DFT results

[PET-OMAD-S (machine-learned potential)] Mg-In-Ga compound Mg7In2Ga2 in C2/m, monoclinic, point defect Tl_In, 1 in 6: substitutional energy = 0.2 eV
[HSE06 hybrid DFT] Ga5Al3AsSb7 in Pmm2, Cd substituting for Al (site 2 of 3), 1 in 6 (remark: doubtful: it includes the strain energy of another functional's geometry): substitutional energy = 1.2 eV
[r2SCAN meta-GGA] indium gallium arsenide InGa6As7 in I-4m2, tetragonal, point defect Sb_As (site 4 of 4), 1 in 35: substitutional energy = 0.7 eV
[SOGGA11] InGa4P4As in Cm, monoclinic, point defect Zn_Ga (site 3 of 4), 1 in 12 (remark: doubtful: it includes the strain energy of another functional's geometry): substitutional energy = 0.8 eV
[r2SCAN meta-GGA] platinum monoboride in R-3m, rhombohedral, point defect Ga_B, 1 in 14: substitutional energy = 0.6 eV
[HSE06 hybrid DFT] wurtzite-stannite MgCu2SiS4, point defect Mo_Mg, 1 in 4: substitutional energy = 4.2 eV
[r2SCAN-L] Sc5AgSe8 in I-4m2, Lu substituting for Sc (4-fold site), 1 in 10 (remark: doubtful: it includes the strain energy of another functional's geometry): substitutional energy = -0.2 eV
[DFT-LDA] magnesium cadmium zinc oxide Mg2CdZnO4 in P-4m2, tetragonal, point defect Ga_Zn, 1 in 8 (remark: doubtful: it includes the strain energy of another functional's geometry): substitutional energy = -0.5 eV